First-principles data

strontium hexafluoroaurate(V) (SrAu2F12) in P-4m2; SG4 (remark: doubtful: it includes the strain energy of another functional's geometry); formation enthalpy: -1.47 eV atom⁻¹
La4Cu4O4SSe3 in P4mm; GW (G₀W₀@HSE06); computed min. direct gap: 2.826 eV
RaCrS2 in P4/nmm, +4.5% (001) biaxial strain; DFT (r2SCAN); density of states within about 0.2 eV of the Fermi energy: 0.254 states/eV per atom; spin polarisation near the Fermi level: 100 %; maximum site-projected spin moment: 3.555 μ_B; m_L (most magnetic element): -0.023 μ_B; energy relative to the unstrained structure: 43.16 meV per atom; average in-plane normal stress (+ tensile, − compressive): 5.434 GPa
Ca3Fe2O5Br2 in I4/mmm, -1.5% (001) biaxial strain; r2SCAN+D3(BJ) (remark: doubtful: the k-mesh, or the interpolation on it, may be too coarse); maximum site-projected spin moment: 3.714 μ_B